Task: estimate the LDA result for a 2D sheet of ordered Sb2S0.5Se0.5Te2 [No. 8] (2L) (remark: doubtful).
Answer: conduction band minimum below the vacuum level 4.37 eV